compound  space group  case  functional  remark  result
Li₂CuCl₃  P-3m1  -  PET-OMAD-S+D3(BJ) (machine-learned potential)  -  volume 15.3 Å³/atom
Ruddlesden–Popper Sr₃V₂O₇  I4/mmm  uniaxial strain ∥ [001]: -2%  PET-OMAD-S (machine-learned potential)  -  volume 11.9 Å³/atom
CdScGaC₂  P-4m2  keeping the MgScGaC₂ lattice  PBEsol  doubtful: the gap is so narrow that the bands may be crossed or inverted  calculated band gap 0.09 eV
Ru₄GeSi  P-6m2  at a pressure of 6 GPa  r2SCAN  -  density of states within about 0.2 eV of the Fermi level 1.303 states/eV per atom
SnSi5C6  Cm  +0.75% uniaxial strain along [001]  SevenNet-l3i5 (machine-learned potential)  -  volume 11.4 Å³/atom
indium pyrosilicate (In₂Si₂O₇)  C2/m  under biaxial strain of +2% in the (001) plane  PBE  -  energy relative to the unstrained cell 5.614 meV/atom; mean in-plane stress, positive in tension 3.532 GPa
CdCuO₂  P-4m2  -  PBEsol  -  volume 11.7 Å³/atom
PdBrCl  Cc  -  LDA  -  volume 22.1 Å³/atom